r²SCAN+U gives Sr4Fe6O13 (Iba2) a Fe–O nearest-neighbor distance of 1.84 Å and a Sr–O nearest-neighbor distance of 2.48 Å.

r2SCAN meta-GGA predicts that CsK2PdF5 (P4/mbm) has a per-axis rms displacement of Cs atoms from equilibrium at 298 K of 0.138 Å, a per-axis rms displacement of K atoms from equilibrium at 298 K of 0.128 Å, a per-axis rms displacement of Pd atoms from equilibrium at 298 K of 0.105 Å and a per-axis rms displacement of F atoms from equilibrium at 298 K of 0.152 Å.

r²SCAN+rVV10 predicts that GaIn2F5 (C2/c, No. 15) has a distance to the convex hull of 35 meV atom⁻¹, an atomisation energy per atom of 3.98 eV per atom and a crystallographic density D_x of 4.93 g cm⁻³.

r2SCAN meta-GGA gives Sn 3d in SnZn2Ca5 (I4/mcm, No. 140) (reference: white tin, in space group 141) a Fermi-level-referenced binding energy (BE) of 484.26 eV, a core-level ΔE_b of -0.64 eV, an initial-state CLS of -0.75 eV and a core-level shift due to final-state effects of 0.11 eV.

r2SCAN meta-GGA gives BiCd2SbO6 (R3) (at 300 K) a 50% thermal conductivity accumulation frequency of 43 cm⁻¹ and a 90% thermal conductivity accumulation frequency of 132 cm⁻¹.

r2SCAN meta-GGA gives cesium cadmium nitrite (R3, No. 146) (remark: signs depend on the cell's orientation) an electro-optical coefficient r33 of 2.90 pm/V, an electro-optical coefficient r11 of -0.84 pm/V, an electro-optical coefficient r13 of 0.64 pm/V, an electro-optical coefficient r41 of -0.51 pm/V, an electro-optical coefficient r51 of 0.49 pm/V and an electro-optical coefficient r22 of 0.41 pm/V.

r²SCAN and HSE06 predicts that IrCaSiO6 (P-31c, No. 163) has a position of the strongest infrared absorption band of 542 cm⁻¹, a band strength A of the most intense IR absorption of 5375 km/mol, a total infrared intensity of 9033 km/mol and a highest infrared-active longitudinal optical mode frequency of 765 cm⁻¹.

r2SCAN meta-GGA predicts that BaMgO2 (P4/nmm) has a static dielectric constant of 19.4.

r²SCAN+rVV10 predicts that InAu2SbSe4 (P1, No. 1) (evaluated at temperature T = 300 K) has a 50% thermal conductivity accumulation frequency of 16 cm⁻¹ and a 90% thermal conductivity accumulation frequency of 62 cm⁻¹.

HSE06 + spin-orbit coupling gives conduction electrons in Ga2BaAs2O7 (R32, No. 155) a Seebeck coefficient at 900 K and a carrier concentration of 1e+18 cm⁻³ of -753 μV K⁻¹, a Seebeck coefficient at 900 K and a carrier concentration of 1e+19 cm⁻³ of -554 μV K⁻¹, a Seebeck coefficient at 900 K and a carrier concentration of 1e+20 cm⁻³ of -356 μV K⁻¹ and a Seebeck coefficient at 900 K and a carrier concentration of 1e+21 cm⁻³ of -155 μV K⁻¹.

r²SCAN+U gives MoZrScO6 (P4_2nm, No. 102) a per-axis rms displacement of Sc atoms from equilibrium at 298 K of 0.071 Å, a per-axis rms displacement of Zr atoms from equilibrium at 298 K of 0.072 Å, a per-axis rms displacement of Mo atoms from equilibrium at 298 K of 0.059 Å and a per-axis rms displacement of O atoms from equilibrium at 298 K of 0.078 Å.

r²SCAN+rVV10 and r²SCAN predicts that Ba3P4 (Fdd2, No. 43) has an effective LO phonon energy ħω_LO of 23 meV.

r2SCAN meta-GGA predicts that Ti2Ge3Si (C222_1, No. 20) has an average frequency weighted by the Ti partial VDOS of 246 cm⁻¹, an average frequency weighted by the Ge partial VDOS of 164 cm⁻¹ and an average frequency weighted by the Si partial VDOS of 257 cm⁻¹.

r2SCAN meta-GGA predicts that Sn2Ag2Ba (I4/mmm, No. 139) has an average linear thermal expansivity at room temperature of 17.1 ×10⁻⁶ K⁻¹, an α_L (full QHA, 300 K) of 19.1 ×10⁻⁶ K⁻¹, an electronic part of the thermal expansion of 0.1 ×10⁻⁶ K⁻¹, an average Gruneisen parameter at room temperature of 1.80, a (∂P/∂T)_V at room temperature of 2.7 MPa/K and a volumetric expansion from zero-point vibrations relative to the static lattice of 0.37 % of volume.

r2SCAN meta-GGA predicts that GaNbP2O12S (Cc, No. 9) has an average ion-clamped dielectric constant of 3.06.

r²SCAN + spin-orbit coupling gives free holes in SrF4 (C2/m, No. 12) a Seebeck coefficient at 900 K and a carrier concentration of 1e+18 cm⁻³ of 891 μV K⁻¹, a Seebeck coefficient at 900 K and a carrier concentration of 1e+19 cm⁻³ of 693 μV K⁻¹, a Seebeck coefficient at 900 K and a carrier concentration of 1e+20 cm⁻³ of 494 μV K⁻¹ and a Seebeck coefficient at 900 K and a carrier concentration of 1e+21 cm⁻³ of 296 μV K⁻¹.